| Crystal | Space group | System | Theory | Remark | Ionization potential (IP) [eV] | experiment |
|---|---|---|---|---|---|---|
| Ge2O3 | - | neutral Ge vacancy (3-fold site) in a sheet, 30-atom cell | GAM | doubtful | 6.20 | - |
| TiZnBaSe4 | - | thin film exposing the (100) face, about 12 Å thick (on the ordered crystal's own axes) | DFT-PBEsol | - | 5.81 | - |
| Cs2PoAt6 | Fm-3m | (111) surface, 6.9 Å film | hybrid DFT (HSE06) | - | 6.05 | - |
| CdF2 | P42/mnm | (110) surface, 7.2 Å film | hybrid DFT (HSE06) | - | 9.60 | CdF2 (Fm-3m): ionisation energy = 11.7 eV (photoemission threshold, UPS) |
| Bi3CuO6(110) | P2/m | 9.5 Å film | vdW-DF3-opt2 | - | 5.50 | - |
| ordered In0.6Ga0.2Al0.2Sb(100) | Imm2 | 9.0 Å film | hybrid DFT (HSE06) | - | 4.94 | - |
| YK2O6I(110) | Fm-3m | 8.7 Å film | HSE12 | - | 6.77 | - |
| ZrAl2PbO6(11-20) | P-3m1 | 6.9 Å film | DFT (r2SCAN) | - | 4.65 | - |
| TiSn3S8 | P2/m | sheet, 1 layer | N12-SX | - | 7.02 | - |
| TiPbO3(010) | C2/m | 3.8 Å film | hybrid DFT (HSE06) | - | 6.29 | TiPbO3 (P4mm): ionisation energy = 6.9 eV (valence band maximum relative to vacuum) |
| ULi4O5(110) | I4/m | 14.2 Å film | sX-LDA | - | 6.75 | - |
| ordered In0.5Al0.5S(100) | C2 | 15.0 Å film | HSEsol | - | 5.00 | - |
| RhAgCs2F6(110) | Fm-3m | 6.2 Å film | HSE12 | - | 6.79 | - |
| Mn2GeSe4(101) | I-42m | 5.1 Å film | DFT (r2SCAN) | not the ground state | 5.67 | - |
| Pb2CaBr6 | - | neutral Br vacancy (next to 1 Ca and 2 Pb) in a sheet, 27-atom cell | DFT-PBEsol | doubtful | 4.73 | - |
| tolovkite (IrSbS) | P213 | (001) surface, 6.0 Å film | hybrid DFT (HSE06) | - | 5.29 | - |
| Sn2PbS3(11-20) | P-3m1 | 4.1 Å film | DFT (LDA) | - | 5.01 | - |
| BSe | - | ultrathin sheet | HISS | - | 6.60 | - |
| ordered In0.2Ga0.2Al0.6Sb(11-20) | R3m | 8.8 Å film | DFT-PBEsol | - | 4.76 | - |
| AgBO2(001) | C2/c | 5.7 Å film | DFT (r2SCAN) | - | 6.58 | - |
| CrAlF6 | R-3 | (11-20) surface, 9.9 Å film | DFT-PBEsol | - | 7.47 | - |
| PdRb2O2(010) | Immm | 12.3 Å film | MS0 | - | 2.23 | - |
| Pb6S5Te(110) | P2/m | 11.0 Å film | DFT (LDA) | - | 5.01 | - |
| Lu2CAt2 | P-3m1 | ultrathin sheet, 3 layers | r²SCAN+D3(BJ) | - | 4.36 | - |
| Na4SnSe4 | P-421c | (101) surface, 10.8 Å film | hybrid DFT (HSE06) | - | 5.30 | - |
| CrLiSe2(11-20) | R-3m | 14.6 Å film | r²SCAN+rVV10 | - | 5.06 | - |
| BiCsSTe(11-20) | R3m | 10.9 Å film | HLE17 | - | 4.78 | - |
| K2SiH6 | P-3m1 | (11-20) surface, 7.9 Å film | hybrid DFT (HSE06) | - | 4.41 | - |
| LiTl2TiCl6 | P-3m1 | (10-10) surface, 5.9 Å film | DFT (r2SCAN) | - | 4.70 | - |
| ordered GaAs0.6Sb0.4(100) | I-4m2 | 6.2 Å film | DFT (r2SCAN) | - | 4.88 | - |
| ordered Sb2SSe0.5Te1.5 | Cm | ultrathin sheet, 1 layer | sX-LDA | doubtful | 6.41 | - |
| ordered PbSe0.8Te0.2(001) | Immm | 10.9 Å film | BEEF-vdW | - | 4.74 | - |